| Compound | Space group | System | Theory | V$_{avg}$ for Li intercalation [V] | Li intercalation capacity [mAh/g] |
|---|---|---|---|---|---|
| Cr3O8 | P21/c | element: Li | r2SCAN+U | 4.89 | 92 |